Computed values

Pb3Pa2O8 (I4/mmm), gap: HSE06, wavelength: 589, thickness: 500 by an independent-particle absorption spectrum with spin-orbit coupling (PBE, with HSE06's shift) → constringence including spin-orbit effects 11.3